DFT results

PBE+D2 run on ordered Sn₀.₂Si₀.₈C (R3m) (remark: doubtful: it includes the strain energy of another functional's geometry) finished: formation energy = 0.02 eV/atom
r²SCAN+D4 run on Ga₃AlN₃P (Cm) finished: formation energy = -0.63 eV/atom